Computed values

According to r2SCAN, the triclinic Ti8Ge16O47Se(110) surface (space group P1, triclinic) has a surface energy σ of 0.7 J/m^2. At the r2SCAN level, the orthorhombic MgAlGe(001) surface (space group Pnma, orthorhombic) shows a surface energy σ of 0.6 J/m^2. According to r2SCAN, the tetragonal YMg3(AsO4)(SO4)3(112) surface (space group P-4m2, tetragonal) has a surface energy σ of 1.2 J/m^2. At the r2SCAN+rVV10 level, the tetragonal Mg5Sn3Si2P10(100) surface (space group I-4, tetragonal) shows a surface energy σ of 1.0 J/m^2. According to r2SCAN, the tetragonal AcVO4(310) surface (space group I41/amd, tetragonal) has a surface energy σ of 0.6 J/m^2. According to r2SCAN, the tetragonal Zr3P(130) surface (space group P42/n, tetragonal) has a surface energy σ of 1.9 J/m^2. At the r2SCAN+rVV10 level, the tetragonal Li2Ru4Ga3(001) surface (space group I4/mmm, tetragonal) shows a surface energy σ of 0.5 J/m^2. At the r2SCAN level, the triclinic Cu11Au7Si2(1-10) surface (space group P1, triclinic) shows a surface energy σ of 1.2 J/m^2.